The etch step (*Ge)GeF3 + HF(g) + NH3(g) → *GeH + GeF4(g) + NH3(g) (HF breaking the last Ge-Ge back bond, with NH3 as the proton's relay; once the site has reacted with 2 HF) on H-terminated Ge(111) (one H per surface Ge atom) (lateral cell size: 1.25 nm²) was studied in HSE06-D3(BJ)//r2SCAN+rVV10 (remark: r2SCAN+rVV10 missed its lab check on barriers; a higher saddle may lie on the way; a lower path may exist; may include the relief of strain in an etched pit; the saddle covers only a later part of the step; the saddle covers only part of the step), where its ΔE‡_rev (adsorbed products → TS) equals 0.61 eV. Within ωB97M-V/SMD//B3LYP-D4, the first transition state in the aqueous cleavage of the Si-O bond of SiF3-OAl(OH)3⁻ (a cluster model of a silicate of Al) by water (helped by H3PO4) (3 further explicit waters, etchant at 1 mol/L, associative path; at this point: Si-O forms and H transfer) is found to have a Wiberg bond order (WBO) of the silicon–oxygen bond to the leaving group of 0.90, an IAO partial charge of the central Si of 2.02 e, an IAO charge on the leaving O of -1.06 e and a Si-O WBO (bond being formed) of 0.26. SiH₂Cl on Si-terminated Mo₃Si(110) with 5.9 I atoms per nm² preadsorbed (periodic surface cell of 1.35 square nanometres) was studied in r2SCAN+rVV10//rev-vdW-DF2 (remark: the same calculation in rev-vdW-DF2 missed its lab check on clean surfaces), where its E_form (ref. SiH₄(g), HCl(g), H₂(g)) equals -0.35 eV and its change in E_ads with respect to the pristine surface (positive = less strongly bound) equals 1.67 eV. Within HSE, a V_O-Ga_Ge pair in rutile GeO₂ (P4₂/mnm) (charge-state-specific ground-state geometry) (remark: its two charges lie on unlike sites or axes; not checked against measurements) is found to have a transition level (+1/−1) above Ev of 3.00 eV, a dε(+1/-1)/dP, referenced to the VBM of 0 meV/GPa and a pressure derivative of the (+1/-1) level depth below the conduction-band minimum of 53 meV/GPa.